1. Hg4SiO4 [P42/mmc]: r²SCAN+rVV10 density ρ 8.63 g/cm^3, energy relative to competing phases 131 meV/atom, energy of cohesion 3.25 eV atom⁻¹
2. tetragonal Bi3O2SeSCl [I4mm, #107]: r²SCAN formation energy from the elements -0.78 eV atom⁻¹
3. monoclinic HfFeNiO5 [P2_1/c, #14]: r²SCAN+U density ρ 7.48 g/cm^3, energy relative to competing phases 86 meV/atom
4. monoclinic IrBaTe3 [C2/c, #15]: r²SCAN formation energy from the elements -0.87 eV atom⁻¹
5. Ba2Ti3Sb4 [Ibam]: r²SCAN formation energy from the elements -0.78 eV atom⁻¹
6. orthorhombic CoMg2Se3 [Pmn2_1, #31]: r²SCAN+rVV10 total magnetic moment per atom 0.00 μ_B/atom
7. Ni2GeO4 [Fd-3m]: r²SCAN+U highest magnetic moment on any atom 1.70 μ_B, net magnetization 0.00 T, FM stabilisation energy against the most favourable competing order -3 meV per magnetic atom [measured: ordered moment 2.2 μB (spinel, for Ni, neutron diffraction)]
8. tetragonal FeZn2AgTe4 [I-42m, #121]: r²SCAN+rVV10 V/N 28.8 Å^3/atom